Sc5Rh6In (Immm); DFT-r2SCAN; number of 5p electrons per indium atom in filled states 2.3; centre of gravity of the occupied In 5p states with respect to the Fermi energy -3.49 eV